Relaxed structures from a DFT study of these cases:
- Nb in place of one Al atom in the top plane of the Al/Ni-terminated NiAl(110) surface
- Nb in place of one Al atom 2.1 Å below the Al/Ni-terminated NiAl(110) surface
- Nb in place of one Al atom 4.2 Å below the Al/Ni-terminated NiAl(110) surface

They can include metastable forms, forms that only their symmetry keeps from distorting, and reference structures, such as a clean host or a free molecule. Many lattices were held, and may come from another functional. Learned potentials proposed many of the starting structures, and made any amorphous part.

A slab (35 Al, 1 Nb and 36 Ni atoms), relaxed in rev-vdW-DF2 with the first 24 atoms held:
72
Lattice="8.6358 0 0 -2.8786 8.1419 0 0 0 23.7" pbc="T T F"
Ni 0 0 5.5
Al 6.237 0.678 5.5
Ni 3.838 1.357 5.5
Al 1.439 2.035 5.5
Ni -0.96 2.714 5.5
Al 5.277 3.392 5.5
Ni 2.879 4.071 5.5
Al 0.48 4.75 5.5
Ni -1.919 5.428 5.5
Al 4.318 6.106 5.5
Ni 1.919 6.785 5.5
Al -0.48 7.463 5.5
Al 4.318 0 7.535
Ni 1.919 0.678 7.535
Al -0.48 1.357 7.535
Ni 5.757 2.035 7.535
Al 3.358 2.714 7.535
Ni 0.959 3.392 7.535
Al -1.439 4.071 7.535
Ni 4.798 4.75 7.535
Al 2.399 5.428 7.535
Ni 0 6.106 7.535
Al -2.399 6.785 7.535
Ni 3.838 7.463 7.535
Ni 0.005 0.002 9.559
Al 6.234 0.675 9.567
Ni 3.838 1.357 9.579
Al 1.442 2.04 9.567
Ni 7.672 2.712 9.559
Al 5.275 3.391 9.568
Ni 2.883 4.076 9.566
Al 0.479 4.746 9.565
Ni -1.919 5.428 9.559
Al 4.318 6.11 9.565
Ni 1.915 6.78 9.566
Al -0.477 7.465 9.568
Ni 1.922 0.684 11.605
Al -0.479 1.357 11.595
Ni 5.756 2.03 11.605
Al 3.356 2.724 11.613
Ni 0.95 3.396 11.6
Al 7.193 4.069 11.599
Ni 4.797 4.762 11.597
Al 2.399 5.428 11.615
Ni 0.002 6.095 11.597
Al -2.394 6.787 11.6
Ni 3.849 7.46 11.6
Al 1.443 8.132 11.613
Ni 0.009 0.017 13.625
Al 6.228 0.67 13.632
Ni 3.839 1.357 13.638
Al 1.449 2.045 13.632
Ni 7.669 2.697 13.625
Al 5.271 3.396 13.626
Ni -1.918 5.428 13.614
Al -0.473 7.461 13.627
Ni 2.861 4.114 13.691
Al 0.469 4.744 13.653
Al 4.33 6.112 13.653
Ni 1.938 6.742 13.691
Ni 1.906 0.663 15.557
Ni 5.771 2.052 15.557
Ni 0.96 3.364 15.582
Ni 4.822 4.722 15.58
Ni -0.023 6.134 15.581
Ni 3.838 7.493 15.582
Al 4.317 0.02 15.788
Al -0.479 1.357 15.777
Al 3.36 2.695 15.788
Al -1.408 4.08 15.772
Nb 2.399 5.428 15.844
Al 6.207 6.777 15.772

A slab (35 Al, 1 Nb and 36 Ni atoms), relaxed in rev-vdW-DF2 with the first 24 atoms held:
72
Lattice="8.6358 0 0 -2.8786 8.1419 0 0 0 23.7" pbc="T T F"
Ni 0 0 5.5
Al 6.237 0.678 5.5
Ni 3.838 1.357 5.5
Al 1.439 2.035 5.5
Ni -0.96 2.714 5.5
Al 5.277 3.392 5.5
Ni 2.879 4.071 5.5
Al 0.48 4.75 5.5
Ni -1.919 5.428 5.5
Al 4.318 6.106 5.5
Ni 1.919 6.785 5.5
Al -0.48 7.463 5.5
Al 4.318 0 7.535
Ni 1.919 0.678 7.535
Al -0.48 1.357 7.535
Ni 5.757 2.035 7.535
Al 3.358 2.714 7.535
Ni 0.959 3.392 7.535
Al -1.439 4.071 7.535
Ni 4.798 4.75 7.535
Al 2.399 5.428 7.535
Ni 0 6.106 7.535
Al -2.399 6.785 7.535
Ni 3.838 7.463 7.535
Ni 0.004 0.001 9.562
Al 6.237 0.674 9.565
Ni 3.834 1.351 9.559
Al 1.442 2.038 9.567
Ni -0.958 2.71 9.561
Al 5.277 3.392 9.582
Ni 2.877 4.075 9.561
Al 0.477 4.747 9.567
Ni -1.915 5.433 9.559
Al 4.318 6.111 9.565
Ni 1.915 6.784 9.562
Al -0.48 7.463 9.564
Ni 1.911 0.672 11.596
Al -0.479 1.355 11.605
Ni 5.762 2.014 11.618
Al 3.358 2.713 11.604
Ni 0.96 3.392 11.592
Al -1.438 4.072 11.604
Ni 4.793 4.771 11.618
Al 2.399 5.431 11.605
Ni 0.008 6.113 11.596
Al 6.234 6.787 11.605
Ni 3.838 7.463 11.609
Al 1.442 8.14 11.605
Ni 0.017 0.007 13.639
Ni 3.838 1.323 13.639
Al 1.46 2.032 13.645
Ni -0.929 2.692 13.643
Ni 2.849 4.093 13.643
Al 0.459 4.753 13.644
Ni -1.919 5.462 13.639
Ni 1.902 6.778 13.639
Al -0.48 7.464 13.646
Al 6.25 0.645 13.674
Nb 5.278 3.393 13.739
Al 4.305 6.14 13.674
Ni 1.92 0.672 15.586
Ni 0.96 3.393 15.577
Ni 0 6.113 15.586
Ni 3.838 7.464 15.633
Ni 5.784 1.986 15.666
Ni 4.772 4.799 15.666
Al -0.459 1.349 15.81
Al 3.33 2.694 15.809
Al -1.409 4.091 15.809
Al 2.378 5.436 15.809
Al -2.396 6.792 15.806
Al 1.437 8.135 15.806

A slab (35 Al, 1 Nb and 36 Ni atoms), relaxed in rev-vdW-DF2 with the first 24 atoms held:
72
Lattice="8.6358 0 0 -2.8786 8.1419 0 0 0 23.7" pbc="T T F"
Ni 0 0 5.5
Al 6.237 0.678 5.5
Ni 3.838 1.357 5.5
Al 1.439 2.035 5.5
Ni -0.96 2.714 5.5
Al 5.277 3.392 5.5
Ni 2.879 4.071 5.5
Al 0.48 4.75 5.5
Ni -1.919 5.428 5.5
Al 4.318 6.106 5.5
Ni 1.919 6.785 5.5
Al -0.48 7.463 5.5
Al 4.318 0 7.535
Ni 1.919 0.678 7.535
Al -0.48 1.357 7.535
Ni 5.757 2.035 7.535
Al 3.358 2.714 7.535
Ni 0.959 3.392 7.535
Al -1.439 4.071 7.535
Ni 4.798 4.75 7.535
Al 2.399 5.428 7.535
Ni 0 6.106 7.535
Al -2.399 6.785 7.535
Ni 3.838 7.463 7.535
Al 6.234 0.679 9.58
Ni 3.831 1.354 9.56
Al 1.424 2.032 9.569
Ni -0.96 2.714 9.562
Al 5.292 3.396 9.57
Ni 2.885 4.074 9.56
Al 0.483 4.749 9.58
Ni -1.912 5.44 9.564
Al 4.313 6.105 9.58
Ni 1.919 6.785 9.566
Al -0.475 7.464 9.58
Ni 5.75 8.13 9.564
Ni 1.895 0.656 11.638
Al -0.472 1.351 11.619
Ni 5.79 2.035 11.642
Ni 0.926 3.393 11.642
Al 7.188 4.077 11.619
Ni 4.821 4.772 11.638
Al 2.388 5.453 11.626
Ni -0.014 6.103 11.629
Al -2.399 6.785 11.62
Ni 3.852 7.467 11.629
Al 1.449 8.117 11.626
Nb 3.358 2.714 11.659
Al 6.241 0.675 13.68
Ni 3.845 1.34 13.709
Al 1.421 2.029 13.712
Ni -0.96 2.714 13.652
Al 5.295 3.399 13.712
Ni 2.871 4.087 13.709
Al 0.474 4.752 13.68
Ni -1.917 5.44 13.661
Al 4.313 6.109 13.679
Ni 1.918 6.785 13.672
Al -0.476 7.46 13.679
Ni 5.754 8.129 13.661
Ni 1.921 0.66 15.626
Ni 5.762 2.019 15.626
Ni 0.953 3.408 15.626
Ni 4.793 4.767 15.626
Ni -0.009 6.105 15.612
Ni 3.845 7.464 15.612
Al -0.479 1.363 15.81
Al 3.357 2.714 15.829
Al 7.193 4.064 15.809
Al 6.236 6.784 15.824
Al 2.391 5.449 15.85
Al 1.445 8.12 15.85
